r2SCAN ΔSCF on r2SCAN+rVV10 geometries run on clean Pt(111) surface, O atom (in OH; bonded to H, and to Pt of the surface; accepting an H bond from O) of reacted H2O2 (split into 2 × OH (on Pt)), 0.94 nm⁻² coverage (remark: not checked against measurements; other products may be lower) finished: O 1s core-level shift relative to O bonded to H and O in gas-phase H2O2 (adsorbate-free surface's work function added) = -5.21 eV, initial-state part of the O 1s shift (relative to O bonded to H and O in gaseous H2O2, after adding the adsorbate-free surface's work function) = -0.72 eV, final-state (screening) part of the O 1s shift (relative to O bonded to H and O in gaseous H2O2, after adding the adsorbate-free surface's work function) = -4.49 eV
DFT (r2SCAN) run on BAs (F-43m) with Te on 3.12% of the As sites (1.1×10²¹ cm⁻³), periodic array of neutral dopants, at the undoped r2SCAN lattice, site symmetry -43m (remark: not checked against measurements) finished: average first-shell distance around tellurium = 2.220 Å, Te offset from the regular lattice position = 0.00 Å, average first-nearest-neighbor (1NN) distance at the host site prior to substitution = 2.072 Å